r2SCAN run on ditungsten carbide (P-31m, no. 162), interstitial fluorine, most favorable position, F surrounded by 8 C and 6 W atoms finished: shortest F-C interatomic distance = 2.40 Å, shortest F-W interatomic distance = 2.43 Å, F offset from the nearest ideal W position = 2.11 Å